Compound  Symmetry  Case  Method  Quadrupole coupling eQVzz/h of ³³S [MHz]  Field-gradient asymmetry η  Net spin on the atom (in its Voronoi cell) [electrons]  Net s spin on the atom (in its PAW sphere) [electrons]  Net p spin on the atom (in its PAW sphere) [electrons]  Net d spin on the atom (in its PAW sphere) [electrons]
wurtzite AlN  P63mc  vacancy-S pair (V_Al–S_N), charge -1, spin 1/2, about C1 symmetry, nucleus: S with 3 Al at 2.21 to 2.24 Å, part of the defect, 3.0 Å from the atom with the most spin  HSE  3.83  0.54  0.042  0.005  0.027  0.001